ωB97M-V//ωB97X-D3(BJ) run on MoO₂(OH)Cl + H₂O → MoO₂(OH)₂ + HCl (gas-phase protonolysis) finished: quantum tunnelling correction factor at 100 °C from the Eckart model for the highest transition state = 1.4, quantum tunnelling correction factor at 200 °C from the Eckart model for the highest transition state = 1.3, quantum tunnelling correction factor at 300 °C from the Eckart model for the highest transition state = 1.2, quantum tunnelling correction factor at 400 °C from the Eckart model for the highest transition state = 1.1